{"formula": "Si(111):F with one F per top Si", "case": "etch step (*Si)3Si• + CF4(g) → (*Si)3SiF + CF3(g) (the dangling bond taking F from CF4), A = 1.15 nm² per surface cell", "xc": "HSE06-D3(BJ)//r2SCAN+rVV10", "remark": "this method missed its lab check on barriers; semilocal DFT tends to lower or remove radicals' barriers", "activation barrier (from the adsorbed state) [eV]": 1.41, "transition-state energy (relative to the separated reactants) [eV]": 1.29, "reverse barrier (from the adsorbed products) [eV]": 1.44, "overall barrier (largest rise from any state to a later one, desorption included) [eV]": 1.41}